crystal & functional & remark & electron Schottky barrier [eV] & hole Schottky barrier [eV] \\
\hline
hexagonal TiB$_2$(10$\bar{1}$2)/post-perovskite CaPtO$_3$(011) contact & r²SCAN+rVV10 with HSE06 band edges & this method failed a lab check: a barrier's change between two metals on one substrate & 1.74 & 1.37 \\
η′-Cu$_6$Sn$_5$(001)/monoclinic Y$_2$SiO$_5$(20$\bar{1}$) contact & r²SCAN+rVV10 with HSE06 band edges & this method failed a lab check: a barrier's change between two metals on one substrate & 2.75 & 3.81 \\